First-principles data

Calculations on a selenium-on-arsenic substitution in AgAsS (Pnma) (1 of 8 replaced) with DFT-LDA (remark: doubtful: it includes the strain energy of another functional's geometry) yield an energy of substitution of 0.61 eV.
Calculations on a cadmium-on-silver substitution in In5AgY (P4/mmm) (1 of 4 replaced) with DFT (PBEsol) yield an energy of substitution of 0.52 eV.
Calculations on a lead-on-bismuth substitution (5-fold site) in Bi3Ag4Ba2Sb (C222) (1 of 9 replaced) with DFT (PBEsol) yield an energy of substitution of 0.51 eV.
With DFT (PBEsol), we obtain for a silicon-on-phosphorus substitution (next to 4 Al) in Al2GaInP4 (P2221) (1 of 16 replaced) an energy of substitution of 2.45 eV.
With r2SCAN meta-GGA, we obtain for a molybdenum-on-niobium substitution in VNb2Hf2C5 (R-3m) (1 of 8 replaced) an energy of substitution of 1.42 eV.
With DFT (PBEsol), we obtain for Cl substituting for Te (site 1 of 6) in HgZn2Te3 (Cm) (1 in 18) (remark: doubtful) an energy of substitution of 0.01 eV.
With DFT (PBEsol), we obtain for Ga substituting for Si (next to 10 Ni) in CoNi7Si2Ge2 (Pm) (1 in 4) an energy of substitution of 0.62 eV.
With HSE06 hybrid DFT, we obtain for a carbon-on-oxygen substitution (site 1 of 2) in Zr4O (R-3) (1 of 6 replaced) an energy of substitution of 3.85 eV.
With r2SCAN meta-GGA, we obtain for a niobium-on-tantalum substitution in RuTaBa2O6 (Fm-3m) (1 of 4 replaced) (remark: doubtful) an energy of substitution of 0.55 eV.
Calculations on a lead-on-indium substitution (next to 1 P and 3 Sb) in Ga3In3PSb5 (Cm) (1 of 9 replaced) with MS-B86bl (remark: doubtful: it includes the strain energy of another functional's geometry) yield an energy of substitution of 0.85 eV.
With MACE-MPA-0 (machine-learned potential), we obtain for a bismuth-on-cadmium substitution in CdMgRb2F6 (P4/mmm) (1 of 4 replaced) an energy of substitution of 0.36 eV.
Calculations on Pb substituting for Ga in Mg2Rh5GaB2 (P4/mbm) (1 in 4) with MS0 (remark: doubtful: it includes the strain energy of another functional's geometry) yield an energy of substitution of 2.31 eV.